Computed values

Calculations on the Se_Zn defect in wurtzite ZnS (site fraction 1/18) with r2SCAN yield a unit-cell edge length a of 3.815 Å, a lattice parameter c of 6.351 Å, an average bond length at the dopant site (4 nearest neighbors) of 2.644 Å and a ΔV/V (per-atom volumes) of 2.278 %.

With r²SCAN+D3(BJ)-ATM, we obtain for the Sn_Bi defect (site 2 of 2) in LaScBi2O6 (lanthanum scandium bismuth oxide) (R3) (site fraction 1/6) a M_tot per cell of 1 μB and a maximum local spin moment of 0.173 μB.

Calculations on Nb2CN (P-6m2) with PBEsol yield a cell volume per atom of 10.7 Å³ per atom.

Calculations on a (100) slab of BaRu2O6 (barium ruthenium oxide) (Pbam) (t_film = 9.0 Å) with MACE-MPA-0 (machine-learned potential) yield an E_surf of 0.74 J/m².

With r2SCAN, we obtain for the Te_Sb defect in α-MgAgSb (site fraction 1/8) a substitution energy E_sub of 0.12 eV.

Calculations on Li3AgO4 (lithium silver oxide) (Pmmm) with r2SCAN yield an E_form of -0.98 eV/atom.

With PBEsol, we obtain for a neutral Ge-on-Si antisite (next to 2 Ge, 4 Mo, 4 Ru and 4 Si) in Mo2Ru3Si3Ge2 (P2/m) (30-atom cell, from the pure elements) a defect formation enthalpy ΔH_f of 0.63 eV.

Calculations on a (100) slab of ordered Cd0.4Zn0.6S0.8Se0.2 (I-4m2) (t_film = 5.9 Å) with N12 yield an IP of 5.49 eV.

With HSE06, we obtain for a (110) slab of Ti4NO (I41md) (t_film = 12.3 Å) an electronic density of states near the Fermi level (within about 0.2 eV) of 0.622 states/eV per atom.

Calculations on the Ge_N defect (site 5 of 6) in BaN6 (barium nitride) (P21/m) (site fraction 1/48) with PBEsol yield a substitution energy E_sub of 4.23 eV.

Calculations on a (010) slab of Cs2AgVS4 (cesium silver vanadium sulfide) (Fddd) (t_film = 10.5 Å) with PBEsol yield an E_surf of 0.24 J/m².

As measured, Ti5Sn3 (P63/mcm) has a = 8.049, c = 5.454 Å (D8_8, Mn5Si3 type). Calculations on Ti5Sn3 (P63/mcm) with PBEsol yield a unit-cell edge length a of 7.978 Å and a lattice parameter c of 5.376 Å.